- an isolated pair of neutral Lu and Os atoms, lowest electronic state found, relative to the separate atoms: scalar-relativistic PBE0 (remark: not checked against measurements) interatomic potential at 1 Å 259.2 eV
- ClF3 adsorbed on hydroxylated monoclinic ZrO2(-111), with 4.5 bridging OH per nm², coverage 0.75 per nm², reacted: split into FCl (on O) and 2 × F (on Zr), 2 Cl-F bonds opened: RPBE-D3//r²SCAN+rVV10 (remark: not checked against measurements; other products may be lower) reactive adsorption energy from the gas (negative if exothermic) -2.35 eV
- amorphous In-Zn oxide (In:Zn = 5:1), O atom (bonded to 3 In; 2.25 Å from the defect) at interstitial H (charge -1; as a hydroxyl; nearest metals In at 2.4 Å, In at 2.7 Å, In at 2.7 Å, In at 2.7 Å and In at 2.8 Å): r²SCAN (remark: not checked against measurements; a learned potential made the glass; it may ionize in a larger cell; metals trap two of the electrons, and in HSE06 such forms are almost never as stable as charge +1; without the cell's charged background, about 0.2 eV higher per unit of positive charge; with the core hole its sign may differ) initial-state contribution to the O 1s binding energy shift from the average over O atoms in the defect-free film -0.22 eV, initial-state O 1s core-level shift (CLS) from the same atom's binding energy in the pristine structure -0.17 eV
- polar o-phase (Pca21) Hf₀.₇₅Zr₀.₂₅O₂ containing uncompensated O vacancies at a site concentration of 4.69%, fully relaxed, single Hf₂₄Zr₈O₆₁ SQS: PBEsol (remark: not checked against measurements) a-axis length 5.229 Å, unit-cell dimension along the b axis 5.023 Å, c lattice parameter 5.030 Å
- amorphous InGaZnO4 (cooled at 270 K/ps), Zn atom (bonded to 4 O; 2.36 Å from the defect) at interstitial H (charge +1; as a hydroxyl; nearest metals Zn at 2.4 Å, Zn at 2.5 Å, Zn at 2.6 Å, Ga at 2.6 Å and In at 2.6 Å): r²SCAN (remark: not checked against measurements; a learned potential made the glass; without the cell's charged background, about 0.2 eV higher per unit of positive charge; with the core hole its sign may differ) initial-state contribution to the Zn 1s binding energy shift from the average over Zn atoms in the defect-free film 0.30 eV, initial-state Zn 1s core-level shift (CLS) from the same atom's binding energy in the pristine structure 0.08 eV
- amorphous SiO₂ surface bearing 4.1 OH groups per nm², reaction O-[C4H12NSi]* + Ru(EtCp)(dmpd) → O-Ru(EtCp)* + [C4H12NSi]dmpd (Ru(EtCp)(dmpd) = (2,4-dimethylpentadienyl)(ethylcyclopentadienyl)ruthenium) at a full inhibitor layer of bis(dimethylamino)dimethylsilane (bound by SiMe2(NMe2)2 + H* → SiC4H12N* + C2H7N; 2.1 per nm²), 1.45 nm² slab cell, gas phase at 10 Pa: transition-state theory on HSE06-D3(BJ)//r²SCAN+rVV10 (remark: not checked against measurements; from a constrained structure, not a true saddle; one patch of a glass that a learned potential made; the final products' energy is unknown; the slab has a lower form; with estimated vibrations) log10 of the site-normalized net reaction rate in s⁻¹ at 150 °C, with competing channels neglected -42.7, log10 of the site-normalized net reaction rate in s⁻¹ at 250 °C, with competing channels neglected -34.8, log10 of the site-normalized net reaction rate in s⁻¹ at 350 °C, with competing channels neglected -29.5
- orthorhombic antipolar ZrO₂ (space group No. 61, Pbca) containing tin on 25% of its cation sites, fully relaxed, single Zr₂₄Sn₈O₆₄ SQS: r²SCAN+rVV10 V/N_cation 33.40 Å³
- gaseous AlMe2(O2CH), name: (formato)dimethylaluminium: binary-encounter-Bethe (BEB) theory on Hartree-Fock orbitals with an ωB97M-V threshold (remark: not checked against measurements) total electron impact ionisation cross-section at 10 eV 0.00677 Å², total electron impact ionisation cross-section at 12 eV 0.303 Å², total electron impact ionisation cross-section at 15 eV 1.18 Å², total electron impact ionisation cross-section at 20 eV 3.87 Å², total electron impact ionisation cross-section at 30 eV 8.03 Å², total electron impact ionisation cross-section at 50 eV 11.7 Å²